Crystal	Symmetry	System	Method	Remark	Result
Rh	Fm-3m	randomly placed Cu atoms on Rh sites, 12.0 per 100 lattice sites	r2SCAN on PBEsol geometries	-	rough share of the projected density of states at the Fermi level (on Rh) 94 %; rough share of the projected density of states at the Fermi level (on Cu) 6 %
aqueous conversion of [Ce(NO3)(OH)(H2O)6]²⁺ (distorted capped square antiprismatic, singlet, ligand bound by 2 O) to [Ce(NO3)(OH)(H2O)5]²⁺ (square antiprismatic, singlet, ligand bound by 2 O)	-	balanced by liquid water; ligand, in any protonation state: nitrate	PBE0-D3(BJ)/SMD//B3LYP-D4 with no outer waters	not checked against measurements	standard Gibbs energy change at 25 °C 3.8 kJ/mol
HfO2	Pca21	Al on Hf's site next to interstitial H, charge +1, spin 1/2, about C1 symmetry, nucleus: Hf with 7 O at 2.04 to 2.23 Å, 2.04 Å from the atom with the most spin	HSE06 hybrid DFT	a lower, rearranged state exists; the electron may be partly the host's own	net spin on the atom (in its Voronoi cell) -0.018 electrons; net s spin on the atom (in its PAW sphere) -0.001 electrons; net p spin on the atom (in its PAW sphere) -0.001 electrons; net d spin on the atom (in its PAW sphere) -0.017 electrons
reaction of Sn(CH3)3(OH) with H2O to form Sn(CH3)2(OH)2 and CH4 in the gas phase	-	-	r2SCAN-D4//ωB97X-D3(BJ)	the same calculation in ωB97M-V missed its lab check on activation energies	activation enthalpy at 298 K (from separated reactants, singlet path) 102.7 kJ/mol
silicon monovacancy near the interface of SiO2 with the (111) face of silicon	-	0.9 Å on the Si side of interface 1, site with 1 O and 3 Si bonded neighbours	HISS	one site in one model; shallow levels aren't counted; includes a wider rearrangement of the stack; the carrier is trapped on other atoms nearby; its rebonding leaves an atom further out short of a bond; a broken-symmetry spin state	stable charge with the Fermi level at the VBM of Si 0.00 e
gaseous ScCp2Br	-	name: bromobis(cyclopentadienyl)scandium	binary-encounter-Bethe (BEB) theory on G0W0 levels//ωB97X-D3(BJ)	not checked against measurements	total electron-impact ionization cross section at 10 eV 0.785 Å²; total electron-impact ionization cross section at 12 eV 3.16 Å²; total electron-impact ionization cross section at 15 eV 7.17 Å²; total electron-impact ionization cross section at 20 eV 14.1 Å²; total electron-impact ionization cross section at 30 eV 23.8 Å²; total electron-impact ionization cross section at 50 eV 31.1 Å²
N(CH3)3 on aluminum-terminated D0₂₃-structured ZrAl3(110)	-	-	optB88-vdW//rev-vdW-DF2	the same calculation in rev-vdW-DF2 missed its lab check on binding energies	harmonic free energy of adsorption at 10 Pa (200 °C) 0.08 eV; harmonic free energy of adsorption at 10 Pa (300 °C) 0.33 eV; harmonic free energy of adsorption at 10 Pa (400 °C) 0.57 eV
a single Ag adatom on monolayer 1T-SnS2	-	-	HSE06//r2SCAN+rVV10	the same calculation in r2SCAN+rVV10 missed its lab check on barriers; the program warned about an electronic state; may depend on the cell and k-mesh	hopping diffusion barrier in the easiest direction 0.233 eV
clean (0001) surface of hexagonal La2O3	-	C atom (in C4F3; bonded to 2 C, and to La of the surface) of reacted hexafluorobutadiene (split into 3 × F (on La) and C4F3 (on La and O)), areal coverage of 0.83 per square nanometer	r2SCAN+rVV10	other products may be lower	shortest bond length C-C 1.30 Å; longest bond length C-C 1.34 Å; bond length C-La (to the surface) 3.11 Å; height above the adsorbate-free surface's top heavy atom 2.5 Å
SiF2CH3(ads) → SiFCH3(ads) + F(ads) on tetragonal MoSi2(110) (Mo/Si termination)	-	-	harmonic transition-state theory on r2SCAN+rVV10//rev-vdW-DF2	the same calculation in rev-vdW-DF2 missed its lab check on barriers	log10 of the forward rate constant in s⁻¹ (200 °C) 5.7; log10 of the forward rate constant in s⁻¹ (300 °C) 7.0; log10 of the forward rate constant in s⁻¹ (400 °C) 7.9; log10 of the backward rate constant in s⁻¹ (300 °C, per site at unit coverages) 11.8
As vacancy with added F near the Al2O3/As-terminated GaAs(001) interface	-	depth 0.7 Å in the GaAs, upper As-terminated (001) face against Al2O3, interface 1	HISS	one site in one model; includes a wider rearrangement of the stack; the defect moves or rebonds away from this site; its depth differs with its charge; not checked against measurements	binding energy (positive if bound) relative to a free F atom (Fermi level at mid-gap of GaAs) 6.45 eV; binding energy (positive if bound) relative to a free F atom (Fermi level at the CBM of GaAs) 5.64 eV
4H-silicon carbide	-	Ti_Si–Cl_C center, 4H polytype, charge +2, spin 1/2, on the quasi-cubic site of C and the quasi-cubic site of Si, about Cs symmetry, nucleus: Ti with 4 C at 1.96 to 2.34 Å, 1 Cl at 2.42 Å and 1 Si at 2.62 Å, part of the defect and with the most spin	r2SCAN on HSE06 geometries	not checked against measurements	quadrupole coupling eQVzz/h of ⁴⁷Ti 52.7 MHz